{"compound": "Ta2TiMo5", "space_group": "Fmmm, orthorhombic", "method": "HSE06", "cell volume per atom [Å^3/atom]": 16.0}
{"compound": "MgYPt2", "space_group": "P4/mmm, tetragonal", "method": "PBEsol", "calculated bandgap energy [eV]": 0.00}
{"compound": "Ba4SbTe2Br", "space_group": "I4/mmm, tetragonal", "system": "(100) face, slab thickness = 13.8 Å", "method": "r2SCAN", "surface energy [J m⁻²]": 0.30}
{"compound": "Mg5CdHg2Se8", "space_group": "Cm, monoclinic", "method": "PBEsol", "cell volume per atom [Å^3/atom]": 27.1}
{"compound": "Hf4ZrN4", "space_group": "I4/m, tetragonal", "method": "HSE06", "mean density of states in a window of roughly ±0.4 eV centred on E_F [states/eV per atom]": 0.310}
{"compound": "FePd4", "space_group": "I4/m, tetragonal", "system": "(110) face, slab thickness = 12.9 Å", "method": "r2SCAN", "net magnetic moment μ [μ_B/atom]": 0.93}
{"compound": "Pt2AgSe3", "space_group": "P-3m1", "system": "neutral Se-on-Pt antisite (6-fold site), 36-atom cell", "method": "SOGGA11-X", "calculated width of the largest electronic gap close to E_F [eV]": 1.634, "calculated energy of the lowest unoccupied state relative to the highest occupied state [eV]": 1.634}
{"compound": "TiNi2Te3", "space_group": "P21/m, monoclinic", "system": "point defect Hf_Ti, on 1 of 4 sublattice sites", "method": "PBEsol+DMFT", "largest lasting magnetic moment of any d shell in the paramagnetic regime [μ_B]": 0.220, "largest instantaneous d-shell moment m_inst [μ_B]": 1.605}
{"compound": "HfCrCo", "space_group": "Amm2, orthorhombic", "system": "point defect Fe_Co (next to 2 Co, 4 Cr and 6 Hf), on 1 of 12 sublattice sites", "method": "PET-OMat-S (machine-learned potential)", "ΔE_sub [eV]": 0.11}
{"compound": "Pd3Ni3AgAu2In6", "space_group": "R3, rhombohedral", "method": "r2SCAN-L", "remark": "doubtful: it includes the strain energy of another functional's geometry", "enthalpy of mixing ΔH_mix from the P3m1 end members PdNiAuIn2 and PdNiAgIn2 [meV atom⁻¹]": 0.695}
{"compound": "NbWGe2Si2", "space_group": "C2/m, monoclinic", "system": "(100) face, slab thickness = 4.1 Å", "method": "r2SCAN", "mean density of states in a window of roughly ±0.2 eV centred on E_F [states/eV per atom]": 0.722}
{"compound": "BaB2SnO6", "space_group": "R-3", "system": "Ga substituting for Sn, 1 in 4", "method": "mTASK", "cell spin magnetic moment [μ_B]": 1, "max. atomic spin moment m_s [μ_B]": 0.094}
{"compound": "Ba2CaB2S6", "space_group": "C2/m, monoclinic", "method": "HSE06", "calculated width of the largest electronic gap close to E_F [eV]": 3.172, "calculated energy of the lowest unoccupied state relative to the highest occupied state [eV]": 3.172}
{"compound": "BaSr2Pd", "space_group": "Cmcm, orthorhombic", "method": "r2SCAN", "formation enthalpy [eV atom⁻¹]": -0.34}
{"compound": "Sr2Ag4Zn3In", "space_group": "C222, orthorhombic", "system": "point defect Hg_Zn (8-fold site), on 1 of 9 sublattice sites", "method": "r2SCAN+SOC", "remark": "doubtful: it includes the strain energy of another functional's geometry", "ΔE_sub [eV]": -0.37}
{"compound": "Cs2PbGeBr6", "space_group": "I4/mmm, tetragonal", "system": "point defect Cl_Br, on 1 of 18 sublattice sites", "method": "HSE06", "calculated width of the largest electronic gap close to E_F [eV]": 1.767, "calculated energy of the lowest unoccupied state relative to the highest occupied state [eV]": 1.767}
{"compound": "La3YNi4O10", "space_group": "Pm, monoclinic", "method": "HSE06", "G_Hill [GPa]": 60.10, "modulus of elasticity (Hill average) [GPa]": 158.1, "enthalpy of mixing ΔH_mix from the P42/m end members La2Ni2O5 and Y2Ni2O5 [meV atom⁻¹]": 7.325, "ν (Hill average)": 0.316, "polycrystalline longitudinal elastic wave velocity v_l [km/s]": 5.834, "aggregate shear-wave velocity V_S [km/s]": 3.028}
{"compound": "BaPbTiSnO6", "space_group": "Pmmm", "method": "HSE06", "formation enthalpy [eV atom⁻¹]": -2.34}
{"compound": "MgAg2SiTe3S", "space_group": "Cm", "method": "r2SCAN+D4", "harmonic average of the effective mass of holes over crystal directions [m_e]": 0.558}
{"compound": "molybdic anhydride-II", "space_group": "P21/m, monoclinic", "system": "point defect P_Mo, on 1 of 8 sublattice sites", "method": "LDA", "remark": "doubtful: it includes the strain energy of another functional's geometry", "ΔE_sub [eV]": 3.52}
{"compound": "CrRh4Ga3", "space_group": "R-3m", "system": "neutral Ga-on-Rh antisite (8-fold site), 32-atom cell, from the pure elements", "method": "r2SCAN", "formation energy E_f [eV]": 2.13}
{"compound": "LaYCu4Si4", "space_group": "Cmmm, orthorhombic", "method": "MACE-MPA-0 (machine-learned potential)", "aggregate shear-wave velocity V_S [km/s]": 3.328, "Θ_D (elastic) [K]": 430.6}
{"compound": "Ba2TiNbO6", "space_group": "Fm-3m, cubic", "system": "point defect Pb_Ti, on 1 of 4 sublattice sites", "method": "HSE06", "remark": "doubtful: it includes the strain energy of another functional's geometry", "ΔE_sub [eV]": 6.65}
{"compound": "PbF3", "space_group": "Fm-3m, cubic", "system": "(001) face, slab thickness = 13.5 Å", "method": "HSE06", "calculated bandgap energy [eV]": 3.42}
{"compound": "Cr3C2", "space_group": "R-3c", "system": "V substituting for Cr, 1 in 24", "method": "r2SCAN", "mean density of states in a window of roughly ±0.4 eV centred on E_F [states/eV per atom]": 0.993}
{"compound": "HfZrPt2GaBi", "space_group": "I-4, tetragonal", "method": "r2SCAN+D3(BJ)-ATM", "formation enthalpy [eV atom⁻¹]": -0.96}
{"compound": "Pb4S3Se", "space_group": "Pmmm", "system": "Te substituting for Se, 1 in 4", "method": "MACE-MPA-0 (machine-learned potential)", "remark": "doubtful: it includes the strain energy of another functional's geometry", "ΔE_sub [eV]": 0.62}
{"compound": "distrontium stannate", "space_group": "Cmce, orthorhombic", "system": "point defect P_O (4-fold site), on 1 of 16 sublattice sites", "method": "LDA", "cell spin magnetic moment [μ_B]": 1, "max. atomic spin moment m_s [μ_B]": 0.247}
{"compound": "LaScC", "space_group": "Pmmn, orthorhombic", "system": "(010) face, slab thickness = 4.6 Å", "method": "r2SCAN+SOC", "mean density of states in a window of roughly ±0.2 eV centred on E_F [states/eV per atom]": 1.025}
{"compound": "Mg6RhAg", "space_group": "I4/mmm", "system": "(100) surface, 9.1 Å film", "method": "sX-LDA", "remark": "doubtful: it includes the strain energy of another functional's geometry", "surface energy [J m⁻²]": 0.96}
{"compound": "Co4AsSb3", "space_group": "Pmm2, orthorhombic", "system": "point defect P_As, on 1 of 4 sublattice sites", "method": "r2SCAN", "mean density of states in a window of roughly ±0.4 eV centred on E_F [states/eV per atom]": 0.643}
{"compound": "CsLiTeCl6", "space_group": "P312", "method": "SevenNet-0 (machine-learned potential)", "formation enthalpy [eV atom⁻¹]": -1.31}